single gas-phase pair of neutral N and Cr atoms, energetically lowest electronic state obtained | scalar-relativistic r2SCAN | HOMO energy at 0.8 Å -3.12 eV | HOMO energy at 0.9 Å -3.35 eV | HOMO energy at 1 Å -3.65 eV | HOMO energy at 1.1 Å -4.00 eV | HOMO energy at 1.2 Å -4.33 eV | HOMO energy at 1.3 Å -4.63 eV
an isolated pair of neutral I and Au atoms, lowest electronic state found | scalar-relativistic r2SCAN | HOMO energy at 0.9 Å -1.90 eV | HOMO energy at 1 Å -2.89 eV | HOMO energy at 1.1 Å -4.87 eV | HOMO energy at 1.2 Å -6.50 eV | HOMO energy at 1.3 Å -6.50 eV | HOMO energy at 1.4 Å -6.26 eV